Calculated properties

* TaO$_2$H in R3m: rVV10 ΔH$_f$ -1.8 eV per atom
* Ge$_7$SSe$_5$Te in R3m: DFT (LDA) (remark: doubtful: it includes the strain energy of another functional's geometry) ΔH$_f$ -0.2 eV per atom